First-principles data

Compound	Space group	System	Method	Remark	Result
cubic SiSn	I2_13	-	GGA-PBEsol	-	density of states within about 0.4 eV of the Fermi level 0.385 states/eV per atom
tetragonal MnFeGa2	P4/mmm	-	r²SCAN	-	density of states within about 0.4 eV of the Fermi level 0.462 states/eV per atom; spin polarisation near the Fermi level -9.82 %; largest spin moment on one atom 3.416 μB
orthorhombic NbW2MoSi8	Cmmm	-	r²SCAN	-	density of states within about 0.4 eV of the Fermi level 0.202 states/eV per atom
LaGe5	Immm	-	SOGGA11	-	density of states within about 0.4 eV of the Fermi level 0.415 states/eV per atom
ScHf4Ti	Amm2	-	GGA-PBEsol	-	density of states within about 0.4 eV of the Fermi level 0.928 states/eV per atom; shear modulus (Hill average) 57.01 GPa; Young's modulus (Hill average) 144.3 GPa; highest zone-centre vibration of the computed cell 227.8 cm⁻¹; energy of mixing from ScTi5 and ScHf5 in the P-62m structure 15.47 meV/atom; Poisson's ratio (Hill average) 0.266
monoclinic Sc2NbPt6Ni3	C2/m	-	DFT-LDA	-	density of states within about 0.4 eV of the Fermi level 0.507 states/eV per atom
tetragonal Cs2PdCuCl6	I4/mmm	-	DFT-LDA	-	density of states within about 0.4 eV of the Fermi level 0.360 states/eV per atom
orthorhombic Ba6Sr2CaZn3	Cmm2	-	HSE	-	density of states within about 0.4 eV of the Fermi level 1.005 states/eV per atom; shear modulus (Hill average) 8.65 GPa; Young's modulus (Hill average) 21.15 GPa; highest zone-centre vibration of the computed cell 122.0 cm⁻¹; Poisson's ratio (Hill average) 0.223; longitudinal speed of sound in a polycrystal 2.584 km/s
tetragonal Nb3Mn2Ag	P4/mmm	-	GGA-PBEsol	-	density of states within about 0.4 eV of the Fermi level 0.765 states/eV per atom; highest zone-centre vibration of the computed cell 297.7 cm⁻¹
monoclinic Re3S5Te	Cm	-	optB86b-vdW	-	density of states within about 0.4 eV of the Fermi level 0.504 states/eV per atom
Pb3Si5Ge8	R3m	-	HSE	-	density of states within about 0.4 eV of the Fermi level 0.096 states/eV per atom
trigonal Pb7Ge9	P3m1	same cell size and shape as Sn7Ge9	HSE	-	density of states within about 0.4 eV of the Fermi level 0.157 states/eV per atom
tetragonal Mn3WV8	P-4m2	-	r²SCAN	doubtful	density of states within about 0.4 eV of the Fermi level 0.939 states/eV per atom; spin polarisation near the Fermi level 12.10 %; highest zone-centre vibration of the computed cell 421.5 cm⁻¹; largest spin moment on one atom 3.476 μB; energy of mixing from WV2 and MnV2 in the Fd-3m structure 17.50 meV/atom
orthorhombic Ca3Mn2O5	Immm	-	r2SCAN+rVV10	-	density of states within about 0.4 eV of the Fermi level 0.128 states/eV per atom; spin polarisation near the Fermi level 1.77 %; largest spin moment on one atom 3.072 μB
AlB2-type scandium diboride	-	-	r²SCAN	-	density of states within about 0.4 eV of the Fermi level 0.273 states/eV per atom; Drude plasma energy (mean over directions) 5.569 eV; Drude plasma energy (in the basal plane) 5.697 eV; Drude plasma energy (along c) 5.303 eV; resistivity times mean free path, ρλ (mean over directions) 10.63 10⁻¹⁶ Ω m²; resistivity times mean free path, ρλ (in the basal plane) 9.987 10⁻¹⁶ Ω m²
Ti6Nb4CoPd	I4/mmm	+1% biaxial strain in the (110) plane	HSE	-	density of states within about 0.4 eV of the Fermi level 0.997 states/eV per atom; energy relative to the unstrained cell -1.290 meV/atom; mean in-plane stress, positive in tension -0.950 GPa
Hf2ZnIn	P4/mmm	-	HISS	-	density of states within about 0.4 eV of the Fermi level 0.608 states/eV per atom
Y4Ti4SiGe3	I4mm	-	vdW-DF3-opt1	-	density of states within about 0.4 eV of the Fermi level 1.072 states/eV per atom; energy of mixing from YTiGe and YTiSi in the P4/nmm structure -0.193 meV/atom
trigonal Hf2SnPtTe8	P3m1	-	DFT-LDA	-	density of states within about 0.4 eV of the Fermi level 0.344 states/eV per atom
AlB2-type magnesium diboride	P6/mmm	-	HSE	-	density of states within about 0.4 eV of the Fermi level 0.190 states/eV per atom
In3Al2SbTe6	C2/m	-	HSE	-	density of states within about 0.4 eV of the Fermi level 0.176 states/eV per atom
orthorhombic HfZrNi4Cu6	Immm	-	HSE	-	density of states within about 0.4 eV of the Fermi level 0.410 states/eV per atom; energy of mixing from ZrNi2Cu3 and HfNi2Cu3 in the P6/mmm structure 0.108 meV/atom
Ti2TaNbCu8	C2/m	-	r2SCAN+D3(BJ)-ATM	-	density of states within about 0.4 eV of the Fermi level 0.416 states/eV per atom; energy of mixing from TiNbCu4 and TiTaCu4 in the Immm structure 0.303 meV/atom
HfZr2As4	I-42d	-	DFT-LDA	-	density of states within about 0.4 eV of the Fermi level 0.258 states/eV per atom
orthorhombic Co4Al3Ge	Pmmm	-	DFT-LDA	-	density of states within about 0.4 eV of the Fermi level 0.682 states/eV per atom; largest spin moment on one atom 0.000 μB
monoclinic YFeOSe2	C2/m	-	HISS	doubtful: the cell isn't fully relaxed	density of states within about 0.4 eV of the Fermi level 0.164 states/eV per atom; spin polarisation near the Fermi level 55.22 %; largest spin moment on one atom 3.249 μB
Fe2P-type Pt2Ge	-	-	DFT-LDA	-	density of states within about 0.4 eV of the Fermi level 0.231 states/eV per atom
tetragonal ZrNbAl	I4/mmm	-	DFT-LDA	-	density of states within about 0.4 eV of the Fermi level 0.855 states/eV per atom
monoclinic Cr4Al	C2/m	-	HISS	-	density of states within about 0.4 eV of the Fermi level 0.370 states/eV per atom
tetragonal Ca3MgSc2Ag6	I4mm	-	GAM	-	density of states within about 0.4 eV of the Fermi level 0.802 states/eV per atom; energy of mixing from Ca2ScAg3 and Mg2ScAg3 in the P4/mmm structure 7.688 meV/atom
trigonal Sc2ZrTiIn2	P-3m1	-	LDA (VWN)	-	density of states within about 0.4 eV of the Fermi level 1.163 states/eV per atom; spin polarisation near the Fermi level 6.78 %; largest spin moment on one atom 1.121 μB
orthorhombic Zr6Cr3Ir2Pt	Cmmm	-	BLYP	-	density of states within about 0.4 eV of the Fermi level 0.799 states/eV per atom; spin polarisation near the Fermi level -38.16 %; largest spin moment on one atom 1.131 μB